Calculated properties

compound  symmetry  case  functional  remark  surface energy γ [J/m²]
Ca₄SnS₅  I4/mmm, no. 139  (112) surface plane  r2SCAN+rVV10  -  0.61
Nb₂B₃  Cmcm, no. 63  (131) surface plane  r2SCAN  -  2.56
Sr₃Ni₂H₉  I4/mmm, no. 139  (112) surface plane  r2SCAN  -  0.66
Th₂NbB₆C₃  P6/mmm, no. 191  (10-11) surface plane  PBEsol  -  2.19
Fe₃Ni₂  P4/mmm, no. 123  (105) surface plane  r2SCAN  -  2.36
TiVP  Pnma, no. 62  (101) surface plane  r2SCAN+rVV10  -  2.69
Er5Ge3N  P63/mcm  (0001) surface  r2SCAN+rVV10  -  1.59
rock-salt yttrium arsenide  Fm-3m, no. 225  (100) surface plane  r2SCAN+rVV10  -  0.90
Ta₄BeB₃  Pmm2, no. 25  (001) surface plane  r2SCAN  -  3.31
Sc₂GeS  R-3m, no. 166  (10-14) surface plane  r2SCAN  -  0.76
MgAl2SiN4  I-42m  (110) surface  r2SCAN  -  2.37
chalcopyrite zinc tin arsenide  -  (101) surface plane  r2SCAN+rVV10  may be polar  0.93
Fe₁₃Pt₃  Pm-3m, no. 221  (211) surface plane  r2SCAN  -  2.44
BaBi6V4O20  P-1  (010) surface  r2SCAN  perhaps lowered by a distortion  0.56
CoTa₃S₆  P6₃22, no. 182  (0001) surface plane  r2SCAN  -  0.55
Cr2Ga  I4/mmm  (110) surface  r2SCAN  -  1.58
MgIn₂SnN₄  I-42m, no. 121  (112) surface plane  r2SCAN  may be polar  1.64
Mn₂Fe₇  P-3m1, no. 164  (01-13) surface plane  r2SCAN  -  2.14
CdAs₂ (cadmium diarsenide)  I4₁22, no. 98  (211) surface plane  r2SCAN+rVV10  may be polar  0.79
PrNiHg  P-62m, no. 189  (11-21) surface plane, without spin polarization  r2SCAN  -  0.98
Dy₆Mn₂₃  Fm-3m, no. 225  (111) surface plane  r2SCAN  -  1.57
Mn₂Rh  Cmcm, no. 63  (131) surface plane  r2SCAN  -  1.87
Ti₂Cu  I4/mmm, no. 139  (110) surface plane  r2SCAN  -  2.20
GeI₂Cl₂  C2/c, no. 15  (201) surface plane  r2SCAN+rVV10  -  0.10
cementite-type tricobalt carbide  -  (010) surface plane  r2SCAN  -  2.34
Pd₆Au₅Ge  Immm, no. 71  (001) surface plane  r2SCAN  -  1.26
Na2S  P63/mmc  (10-11) surface  r2SCAN  perhaps lowered by a distortion  0.35
CaY₂BeO₅  Pna2₁, no. 33  (001) surface plane  r2SCAN  may be polar  1.64
RuSn  P2₁3, no. 198  (210) surface plane  r2SCAN  -  1.59
SnIrO₄  Cmmm, no. 65  (100) surface plane  r2SCAN  -  1.19
double perovskite Sr₂YSbO₆  -  (11-3) surface plane  r2SCAN  -  1.35
Ba2Ir3O8  C2/m  (31-1) surface  r2SCAN  -  0.92